RPBE//rev-vdW-DF2 gives the reaction Ir(Me-amd)(CO)2* → Ir(CO)2* + Me-amd* on Ir(111) precovered with 5.6 CO per nm² (1.61 nm² cell, Me-amd: N,N'-dimethylacetamidinate) (remark: a lower path may have been missed; DFT didn't follow the whole path; the reactant is unbound in this method, so this means little) an activation barrier from the adsorbed reactant of 1.14 eV.

RPBE//rev-vdW-DF2 predicts that the reaction Ru(acac)2(CO)2* → Ru(acac)(CO)2* + acac* on Ru(0001) precovered with 23.9 B per nm² (1.59 nm² cell, acac: acetylacetonate) (remark: the surface itself rearranges; the search may have missed a lower arrangement of the layer; only an estimate, as no saddle converged; the reactant is unbound in this method, so this means little) has an activation barrier from the adsorbed reactant of 2.40 eV.

r2SCAN+rVV10//rev-vdW-DF2 predicts that the surface reaction Rh(CH2CHCH2)3_ads → Rh(CH2CHCH2)2(CH2CHCH)_ads + H_ads on Rh(211) with 7.9 × 10¹⁴ cm⁻² of preadsorbed O (slab area 1.78 × 10⁻¹⁴ cm² per cell) (remark: the same calculation in rev-vdW-DF2 missed its lab check on clean surfaces' barriers; the slab's lower magnetic state isn't used) has an activation barrier from the adsorbed reactant of 0.34 eV and an energy of the transition state relative to the gas-phase reactant of -2.18 eV.

r2SCAN+rVV10//rev-vdW-DF2 predicts that CH3OH* → CH3* + OH* on CH2CHCHCH2-precovered Mo(110) (1.8 CH2CHCHCH2/nm²) (slab area 1.12 × 10⁻¹⁴ cm² per cell) (remark: the same calculation in rev-vdW-DF2 missed its lab check on clean surfaces' barriers; the layer has a lower arrangement that the search missed) has an activation barrier from the adsorbed reactant of 0.99 eV, a reverse activation barrier from the separately adsorbed products of 3.17 eV and an energy of the transition state less that on the clean surface, both relative to the gas of -0.03 eV.